Simulation summary

Zn8Pd3 in C2/m, #12 was studied in HISS, where its calculated band gap equals 0.00 eV.
Within hybrid DFT (HSE06), C6H14F2N2O10Sn2 in P-1, #2 (under 3 GPa pressure) is found to have a calculated band gap of 3.63 eV.
FeMgLiO3 in Imm2, #44 (ε_[001] = +1.5%, uniaxial) was studied in DD-RSH-CAM, where its calculated band gap equals 5.29 eV.
Within TASK, Cd2Zn4SSe5 in Cm is found to have a calculated band gap of 2.46 eV.
Within HSE06@PBE, Li2SiO3 in Cmc21, #36 (ε_[010] = +1.2%, uniaxial) is found to have a calculated band gap of 7.02 eV.
Within HISS, Mg4NiRhFe2Sb4 in I222 is found to have a calculated band gap of 0.00 eV.
Within hybrid DFT (HSE06), BaCa2InO4F in I4/mcm is found to have a calculated band gap of 4.84 eV.
Within hybrid DFT (HSE06), In3AsSb2 in P-3m1, #164 (ordered P3m1 structure with 17% unlike-atom pairs) (remark: doubtful: a label or description may not fit the structure that was computed) is found to have a calculated band gap of 0.00 eV.
Within DFT (LDA), Sn3Cu2AuPd6 in Pmmm, #47 is found to have a calculated band gap of 0.00 eV.
Within DFT-PBEsol, Ca4SrBaP2As2 in I4mm, #107 (with the lattice vectors of BaSrCa4P2Sb2) is found to have a calculated band gap of 1.10 eV.
Within rMS-RPBEl, AlCu6Ge in P4/mmm, #123 is found to have a calculated band gap of 0.00 eV.
Sc6SiC2I6 in C2/m, #12 was studied in HSE06+D3(BJ), where its calculated band gap equals 0.76 eV.
Within hybrid DFT (HSE06), a two-dimensional crystal of TiTe2 is found to have a calculated band gap of 0.00 eV.
Experimentally, Ta2O5 (phase not stated) has a band gap of 4.0 eV (n-type). Within DSH, Ta2O5 in Cmmm, #65 is found to have a calculated band gap of 4.69 eV.
B3Al4As6Sb in Imm2, #44 was studied in hybrid DFT (HSE06), where its calculated band gap equals 0.69 eV.
Within DFT (r2SCAN), AlPt4Fe3 in Pmmm, #47 is found to have a calculated band gap of 0.00 eV.
Within evGW0@r²SCAN, C6H4ClNO in P21 is found to have a calculated band gap of 2.58 eV.
Within mBEEF, MnFe3P4 in Pmm2 is found to have a calculated band gap of 0.00 eV.
InAlGa4N6 in Cmmm, #65 was studied in evGW0@r²SCAN, where its calculated band gap equals 1.30 eV.
Within revTPSS, NiMoTi2 in P4/mmm, #123 is found to have a calculated band gap of 0.00 eV.
Within hybrid DFT (HSE06), CuMn4Hf5 in P4/mmm, #123 (ε_[110] = -1.2%, uniaxial) is found to have a calculated band gap of 0.00 eV.
C8H4N2Se2 in P21/c, #14 (with the lattice vectors of C8H4N2S2) was studied in evGW0@PBEsol, where its calculated band gap equals 4.76 eV.
ZnAgZr in P-62m, #189 (applied [0001]–[1-100] shear of +3.6%) was studied in DFT-PBEsol, where its calculated band gap equals 0.00 eV.
Sc6BC in P2/m, #10 was studied in DFT (LDA), where its calculated band gap equals 0.00 eV.
Zr2RhCu3Al2 in P3m1 was studied in hybrid DFT (HSE06), where its calculated band gap equals 0.00 eV.
Within DFT-PBEsol, ordered Sn0.25Ge0.75 in R3m, #160 (under 1 GPa pressure) is found to have a calculated band gap of 0.00 eV.
As measured, unstrained SnS2 (phase not stated) has a band gap of 2.18 eV (bulk). Within DFT (LDA), SnS2 in R-3m, #166 (uniaxially strained by +2.4% along [1-100], zero transverse strain) is found to have a calculated band gap of 1.00 eV.
Within DFT (r2SCAN), Zn5Pb2S4Se3 in R3m, #160 is found to have a calculated band gap of 0.33 eV.
Within PBEsol0, BaAg2SiSe2Te2 in Fmm2 (+3% uniaxial strain along [001]) is found to have a calculated band gap of 1.97 eV.
Within BEEF-vdW, Lu2TaN3O in Immm is found to have a calculated band gap of 0.37 eV.
Au6Sn5 in C2/c (-0.75% biaxial strain in the (001) plane) was studied in DFT-PBEsol, where its calculated band gap equals 0.00 eV.
As measured, SnSe2 (P-3m1) has a band gap of 1.0 eV (CdI2 type (C6), indirect). Within HSE06+D3(BJ), 1T-SnSe2 in P-3m1, #164 is found to have a calculated band gap of 1.12 eV.